First-principles data

Formula & Space group & Theory & Calculated E$_{gap}$ [eV] \\
\hline
KLaSbH & P4/nmm, tetragonal & r2SCAN+rVV10 & 0.0 \\
RbSnBrCl$_{2}$ & Pnma, orthorhombic & HSE06 hybrid DFT & 3.7 \\